- Hf1 Li2 N2 in P-3m1: DFT-HSE06 calculated E_g 2.99 eV
- Ga1 Ni2 Pd1 in P4/mmm, -0.8% isotropic strain within the (110) plane: DFT-r2SCAN lowest zone-center optical phonon frequency (negative if imaginary) 129.4 cm^-1